Simulation summary

## NaMo2OF5 in No. 5
r2SCAN results
density: 4.27 g/cm³
cohesive energy: 4.60 eV/atom

## Li2Ag2Bi2NiO8 in No. 10
r²SCAN+U results
volume: 15.1 Å³/atom

## LaIBr2 in No. 63
r²SCAN+rVV10 results
density: 5.45 g/cm³
energy above competing phases: 12 meV/atom
cohesive energy: 4.27 eV/atom

## Zn3(SO4)S2 in P21
PBE results
net moment: 0.00 μB/atom

## CuMnSe2 in No. 33
r²SCAN+rVV10 results
net moment: 1.00 μB/atom

## 9R Li
r2SCAN results
density: 0.55 g/cm³
energy above competing phases: -1 meV/atom
cohesive energy: 1.58 eV/atom
states at Fermi level: 0.46 per eV per atom
lab value: Li (Im-3m): cohesive energy 38.1 kcal/mol, or 1.65 eV per atom (298 K); Li (bc cubic, Im-3m): density 0.534 g/cm³ (293 K)

## Li6Mn7O16 in No. 12
r²SCAN+U results
largest atomic moment: 3.35 μB

## Ba2Ti3Mo2O9 in P4/mmm, no spin
PBE results
density: 6.25 g/cm³
cohesive energy: 6.40 eV/atom
states at Fermi level: 0.30 per eV per atom

## NaTi2O4 in Pmmn
r²SCAN+U results
energy of formation: -2.96 eV/atom

## Ba4ZrSnO8 in No. 65
r2SCAN results
density: 6.32 g/cm³
energy above competing phases: -7 meV/atom
cohesive energy: 5.85 eV/atom

## LuCl3 in No. 162
r2SCAN results
density: 3.82 g/cm³
energy above competing phases: -1150 meV/atom
cohesive energy: 4.62 eV/atom
lab value: LuCl3 (C2/m): density 3.98 g/cm³ (given as specific gravity)

## TlFe(CO3)2 in No. 148
r2SCAN results
volume: 12.9 Å³/atom

## CsBrO4 in No. 141, compare: mixture
PBEsol against the same mixture results
energy in PBEsol above the mixture of its competing phases: 134 meV per atom

## Li3CuS2 in P3m1
r2SCAN results
volume: 16.4 Å³/atom

## Chevrel-phase SrMo6S8
PBE results
density: 5.28 g/cm³
energy above competing phases: -5 meV/atom
cohesive energy: 5.18 eV/atom
states at Fermi level: 0.76 per eV per atom

## Cs2PbF6 in No. 186
r²SCAN+rVV10 results
volume: 19.9 Å³/atom

## Th2ScH6 in P-3m1
r²SCAN+rVV10 results
volume: 12.2 Å³/atom

## (H3O)2Sr(SO4)2 in No. 148
G0W0 with spin-orbit coupling results
theoretical band gap: 9.72 eV

## YWO4Cl in No. 12
HSE06 results
theoretical least direct gap: 4.91 eV

## InIrS in No. 31
HSE06 results
theoretical band gap: 1.05 eV

## CsAg2F7 in Cmce
HSE06 results
theoretical band gap: 2.93 eV

## CsMnF5 in No. 71
r²SCAN+U results
net moment: 0.00 μB/atom

## Cu3ScS3 in P-31m
HSE06 results
energy of formation: -0.97 eV/atom

## YZrN in No. 166, spin-unpolarized
rev-vdW-DF2 results
volume: 18.2 Å³/atom

## TiNi4Si in No. 31
r2SCAN results
density: 7.65 g/cm³
energy above competing phases: 86 meV/atom
cohesive energy: 5.14 eV/atom
states at Fermi level: 0.48 per eV per atom

## trirutile-type LiV2F6
a test of r²SCAN+U+rVV10's magnetic order (no splitting calculated) results
mean altermagnetic splitting in HSE06: 0.000 eV

## Sr3Al2Ge2 in No. 71
r2SCAN results
net moment: 0.00 μB/atom

## Y(BH4)Br2 in No. 15
r²SCAN+rVV10 results
volume: 16.6 Å³/atom

## CsCl5 in No. 139
r²SCAN+rVV10 results
energy of formation: -0.95 eV/atom

## NaNbV2O8 in No. 31
r²SCAN+rVV10 results
bulk modulus: 64 GPa

## NaPS2 in No. 166
HSE06 results
energy of formation: -0.36 eV/atom

## Eu2SiN3H in No. 71
HSE06 results
energy of formation: -0.74 eV/atom